First-principles data

SrMnCoAs2 (I-4m2), +1.6% biaxial strain in the (001) plane / MACE-MPA-0 (machine-learned potential) / cell volume per atom 19.1 A^3/atom
rhombohedral PbSe2Zn (R3m), 3 GPa / GGA-PBEsol / calculated minimum direct energy gap 1.384 eV